Calculated properties

1. trigonal PbMgSe2 in P3m1, at 2 GPa: DFT-r2SCAN volume 30.5 Å³/atom